Computed values

With transition-state theory on ωB97M-V//r²SCAN+rVV10, we obtain for the reaction MoF6 → MoF5* + F* on amorphous Al₂O₃ with 7.2 × 10¹⁴ F atoms/cm² (surface cell area 1.11 nm², p = 10 Pa) (remark: r2SCAN+rVV10 missed its lab check on sticking probabilities; a lower, reacted state exists; includes a rearrangement of the surface; one patch of a glass that a learned potential made; the slab has a lower form) a Arrhenius activation energy of the reaction from the adsorbed state (250 °C) of 0.09 eV, a log10 of the rate constant of the reaction from the adsorbed state in s⁻¹ (250 °C) of 12.8 and a log10 of the forward rate per site in s⁻¹, ignoring the reverse reaction (250 °C) of 4.2.

With transition-state theory on HSE06-D3(BJ)//r²SCAN+rVV10, we obtain for the reaction O-H* + HfCp(NMe2)3 → O-Hf(C5H5)(NMe2)2* + HNMe2 (HfCp(NMe2)3 = (cyclopentadienyl)tris(dimethylamido)hafnium) at a full inhibitor layer of butylphosphonic acid (bound by BuPO3H2 + OH* → PC4H10O3* + H2O; 3.3 per nm²), less one molecule per cell, on amorphous HfO2 with 6.7 OH per nm² (1.19 nm² cell, gas at 10 Pa) (remark: not checked against measurements; from a constrained structure, not a true saddle; one patch of a glass that a learned potential made; with estimated vibrations) a Arrhenius activation energy of the reaction from the adsorbed state (250 °C) of 0.15 eV, a log10 of the rate constant of the reaction from the adsorbed state in s⁻¹ (250 °C) of 6.6 and a log10 of the reaction probability per collision (250 °C) of -1.2.

With transition-state theory on r²SCAN+rVV10, we obtain for the reaction Mo(cht)(CO)3 → Mo(cht)(CO)2* + CO* (Mo(cht)(CO)3 = tricarbonyl(cycloheptatriene)molybdenum) on clean TiN (100) facet (surface cell area 1.16 nm², p = 10 Pa) (remark: this method missed its lab check on sticking probabilities; the adsorbed molecule has a nearly broken bond) a Arrhenius activation energy of the reaction from the adsorbed state (250 °C) of 1.25 eV, a log10 of the prefactor of the reaction from the adsorbed state in s⁻¹ (250 °C) of 12.3, a log10 of the rate constant of the reaction from the adsorbed state in s⁻¹ (250 °C) of 0.3 and a log10 of the forward rate per site in s⁻¹, ignoring the reverse reaction (250 °C) of 0.3.

Calculations on the reaction HfCp(OMe)3 → C8H13HfO3* + H* (by C-H scission; HfCp(OMe)3 = (cyclopentadienyl)trimethoxohafnium) at a full inhibitor layer of acetic acid (bound by AcOH → C2H3O2* + ½ H2; 7.4 per nm²) on bare W(110) (1.48 nm² cell, gas at 10 Pa) with transition-state theory on rev-vdW-DF2//r²SCAN+rVV10 (remark: not checked against measurements; the inhibitors move aside, over an unknown barrier; with estimated vibrations) yield a Arrhenius activation energy of the reaction from the adsorbed state (250 °C) of 2.78 eV, a log10 of the rate constant of the reaction from the adsorbed state in s⁻¹ (250 °C) of -19.7, a log10 of the reverse rate constant in s⁻¹ (250 °C) of 9.3 and a log10 of the reaction probability per collision (250 °C) of -34.6.

Calculations on the reaction O-H* + TiBr4 → O-TiBr3* + HBr on amorphous SiO₂ with 4.1 OH per 100 Å² of surface (surface cell area 1.45 nm², p = 10 Pa) with transition-state theory on r²SCAN+rVV10 (remark: this method missed its lab check on sticking probabilities; a higher saddle may lie on the way; a lower path may exist; one patch of a glass that a learned potential made; the adsorbed and transition states count from slightly different forms of the surface; the slab has a lower form) yield a Arrhenius activation energy of the reaction from the adsorbed state (250 °C) of 0.42 eV, a log10 of the prefactor of the reaction from the adsorbed state in s⁻¹ (250 °C) of 12.5 and a log10 of the rate constant of the reaction from the adsorbed state in s⁻¹ (250 °C) of 8.4.

With transition-state theory on optB88-vdW//r²SCAN+rVV10, we obtain for the reaction AlMe2(OiPr) → AlMe(OiPr)* + Me* (AlMe2(OiPr) = isopropoxodimethylaluminium) at a full inhibitor layer of bis(dimethylamino)dimethylsilane (bound by SiMe2(NMe2)2 → SiC6H17N2* + ½ H2; 1.9 per nm²) on clean ruthenium (0001) surface (surface cell area 1.57 nm², p = 10 Pa) (remark: not checked against measurements; from a constrained structure, not a true saddle; the inhibitors move aside, over an unknown barrier; the top may be a constrained point on the way into the layer; with estimated vibrations) a Arrhenius activation energy of the reaction from the adsorbed state (250 °C) of 0.83 eV, a log10 of the rate constant of the reaction from the adsorbed state in s⁻¹ (250 °C) of 5.1, a log10 of the reverse rate constant in s⁻¹ (250 °C) of 8.3 and a log10 of the forward rate per site in s⁻¹, ignoring the reverse reaction (250 °C) of 2.0.

Calculations on the reaction N-H* + TaCl5 → N-TaCl4* + HCl on NH₂/NH-terminated amorphous Si₃N₄ (4.3 NH₂/nm², 4.3 NH/nm²) (surface cell area 1.16 nm², p = 10 Pa) with transition-state theory on ωB97M-V//r²SCAN+rVV10 (remark: r2SCAN+rVV10 missed its lab check on sticking probabilities; includes a surface proton's move; its edge-sharing tetrahedra may be unusually reactive; one patch of a glass that a learned potential made; the slab has a lower form) yield a Arrhenius activation energy of the reaction from the adsorbed state (250 °C) of 1.02 eV and a log10 of the rate constant of the reaction from the adsorbed state in s⁻¹ (250 °C) of 3.0.

With transition-state theory on ωB97M-V//r²SCAN+rVV10, we obtain for the reaction O-H* + Ru(EtCp)(dmpd) → O-Ru(EtCp)* + Hdmpd (Ru(EtCp)(dmpd) = (2,4-dimethylpentadienyl)(ethylcyclopentadienyl)ruthenium) on amorphous Ta₂O₅ with 4.7 OH per 100 Å² of surface (surface cell area 1.27 nm², p = 10 Pa) (remark: r2SCAN+rVV10 missed its lab check on sticking probabilities; a lower path may exist; one patch of a glass that a learned potential made; the saddle may be that of another motion; the slab has a lower form; with estimated vibrations) a Arrhenius activation energy of the reaction from the adsorbed state (250 °C) of 0.77 eV, a log10 of the rate constant of the reaction from the adsorbed state in s⁻¹ (250 °C) of 5.5, a log10 of the reverse rate constant in s⁻¹ (250 °C) of 10.8 and a log10 of the forward rate per site in s⁻¹, ignoring the reverse reaction (250 °C) of 4.0.